formula & space group & system & measured & method & remark & result \\
\hline
CrNiPt2 & I4/mmm & - & - & r2SCAN & - & Cr-site field-gradient asymmetry parameter 0.03; principal component of the electric field gradient at the nickel site 0.88 ×10²¹ V/m²; Ni-site field-gradient asymmetry parameter 0.17 \\
Ca$_2$LaNbO$_6$ & R3 & Ca on the La site, at the chemical potential limit most favorable to the defect & - & r2SCAN with HSE06 band edges & - & midgap formation energy -0.72 eV \\
La$_4$RuSb & P2$_1$/m & 121Sb Mössbauer resonance & - & r2SCAN & - & Sb isomer shift relative to InSb 1.22 mm/s; Sb quadrupole interaction eQV_zz 2.18 mm/s; principal component of the electric field gradient at the antimony site -4.97 ×10²¹ V/m²; Sb-site field-gradient asymmetry parameter 0.29 \\
VFe$_2$Pd$_9$ & P4/mmm & - & - & r2SCAN with spin–orbit coupling & - & anisotropy constant K -0.25 MJ/m³; magnetic anisotropy energy (MAE) -0.089 meV per magnetic atom \\
monoclinic cobalt diarsenide & - & - & band gap 0.35 eV (thermal gap, approximate) & GW (G0W0 from HSE06) & - & calculated energy gap 0.44 eV \\
Sn$_{0.938}$Rh$_{0.062}$S & Pnma & random-alloy phase & - & r2SCAN+rVV10 & The cell didn't keep the structure that is given, since its layers have bonded to each other (one Rh-S contact between them has closed from 3.23 to 2.38 Å), so its values are those of a distorted form & mixing enthalpy ΔH$_{mix}$ 39.2 meV atom⁻¹; symmetric Margules parameter W 1.337 eV per shared site; net spin moment m$_s$ 0.03 μB/atom; ρ$_{calc}$ 5.22 g/cm^3; volume in excess of the Vegard's law prediction -0.6 % \\
La$_2$Pt$_3$Ga$_5$ & Ibam & - & - & r2SCAN & - & La-site field-gradient asymmetry parameter 0.44 \\
chalcopyrite ZnSiP2 & I-42d & interstitial Si, in the growth that favours it most & - & r2SCAN with HSE06 band edges & - & energy of formation for net charge +4 with the electron chemical potential at the VBM 1.95 eV; energy of formation for net charge +3 with the electron chemical potential at the VBM 2.08 eV \\
alpha-copper(II) pyroarsenate & - & for T = 300 K & - & r2SCAN & - & lattice component of thermal conductivity (κ$_l$) 2.4 W m-1 K-1; phonon thermal conductivity of the isotopically pure crystal 2.4 W m-1 K-1; κ$_L$ at 100 nm grain size 2.0 W m-1 K-1; thermal diffusivity of the lattice 0.99 mm²/s; anharmonic linewidth/frequency (heat-capacity-weighted, %) 4.0 \\
Ta$_2$FeGa$_3$ & P6$_3$/mmc & - & - & r2SCAN with spin–orbit coupling & - & orbital moment per Ta atom (M ∥ c) -0.015 μB; μ$_{orb}$ of Ta (spins ∥ a) -0.019 μB \\
ScMnRu & Imma & - & - & r2SCAN with spin–orbit coupling & - & anisotropy constant K 1.99 MJ/m³; magnetic anisotropy energy (MAE) 0.60 meV per magnetic atom \\
Y2PtZn2 & C2/m & - & - & r2SCAN & - & principal component of the electric field gradient at the platinum site -20.0 ×10²¹ V/m²; Pt-site field-gradient asymmetry parameter 0.18 \\
Sc$_2$FeAl & P4/mmm & - & - & r2SCAN & metallic, and in good metals electrons carry most of the heat & speed of longitudinal sound waves 5.64 km s⁻¹; v$_t$ 3.06 km s⁻¹; v$_m$ 3.42 km s⁻¹; Debye temp. 388 K; κ$_L$,min 0.95 W m-1 K-1 \\
BaSm2PtO5 & P4/mbm & K on Ba's site, in the growth that favours it most & - & r2SCAN with HSE06 band edges & further charges may be stable & midgap formation energy -0.72 eV \\
calcium nickel nitride & P4$_2$/mmc & - & - & r2SCAN & - & unsigned quadrupole coupling constant (QCC) of Ni 10.2 MHz; position of the highest-frequency peak in the nickel NQR spectrum 5.10 MHz; principal component of the electric field gradient at the nitrogen site -1.58 ×10²¹ V/m²; N-site field-gradient asymmetry parameter 0.58; unsigned quadrupole coupling constant (QCC) of N 0.781 MHz; position of the highest-frequency peak in the nitrogen NQR spectrum 0.699 MHz \\
Ba$_2$Au$_2$Sn & C2/c & - & - & r2SCAN & - & principal component of the electric field gradient at the gold site 43.6 ×10²¹ V/m²; Au-site field-gradient asymmetry parameter 0.46 \\